Calculated properties

Crystal, Symmetry, Case, Theory, Remark, Surface energy σ [J m-2]
AuGaSe2, P4_2/m, "(101) surface, t_film = 4.4 Å", DFT (LDA), doubtful: it includes the strain energy of another functional's geometry, 0.3
C2Nb2Zr, Immm, "(100) surface, t_film = 6.4 Å", DFT-HSE06, doubtful: it includes the strain energy of another functional's geometry, 3.3
ordered Hf0.75Ti0.25P, P3m1, "(11-20) surface, t_film = 5.4 Å", rev-vdW-DF2, doubtful: it includes the strain energy of another functional's geometry, 2.0
WIr5Al4, P4/mmm, "(110) surface, 4.1 Å film", rev-vdW-DF2, doubtful: it includes the strain energy of another functional's geometry, 2.7
Pb2SSe2Sn, P-3m1, "(11-20) surface, t_film = 6.3 Å", SG4, doubtful: it includes the strain energy of another functional's geometry, 0.5
TiNbCN, I41md, "(110) surface, 6.1 Å film", DFT-PBEsol, -, 3.2
CuO6Ta2, P-1, "(001) surface, t_film = 5.9 Å", r²SCAN+D3(BJ)-ATM, not the ground state, 1.5
AuBr4Rb, P2_1/c, "(001) surface, t_film = 17.5 Å", DFT-HSE06, -, 0.1
FePdP, P4/nmm, "(100) surface, 10.8 Å film", PBEsol+SOC, doubtful: it includes the strain energy of another functional's geometry, 2.0
NiCuIn4, P4/mmm, "(101) surface, 7.1 Å film", DFT-r2SCAN, -, 0.9
NaCl-type GaTe, -, "(110) surface, t_film = 10.2 Å", MACE-MPA-0 (machine-learned potential), -, 0.3
Rh2SnY, I4/mmm, "(100) surface, t_film = 4.5 Å", DFT-PBEsol, -, 1.2